DFT results

- trigonal VZr2CN2 (P3m1, No. 156), using the HfZr2CN2 cell parameters: DFT (r2SCAN) computed bandgap energy 0.00 eV
- hexagonal TaMo2CN2 (P-6m2, No. 187): DFT-PBEsol Poisson's ratio νH in the Hill approximation 0.229, longitudinal wave speed cL in a polycrystal 7.912 km s⁻¹, vt (polycrystal) 4.689 km s⁻¹, Debye temperature derived from elastic moduli 712.5 K
- trigonal Nb2TaCN2 (P3m1, No. 156): DFT-PBEsol product of resistivity and electron mean free path in the ab plane 10.92 10⁻¹⁶ Ω m², ρλ along the c-axis 34.80 10⁻¹⁶ Ω m², Poisson's ratio νH in the Hill approximation 0.237, longitudinal wave speed cL in a polycrystal 7.626 km s⁻¹, vt (polycrystal) 4.476 km s⁻¹, Debye temperature derived from elastic moduli 667.6 K
- perovskite BaSnO3, at 20 gigapascals: PET-OMAD-S (machine-learned potential) bulk modulus B 242 GPa; vs experiment: BaSnO3 (cubic, Pm-3m) at ambient pressure: bulk modulus 146 GPa (ceramic)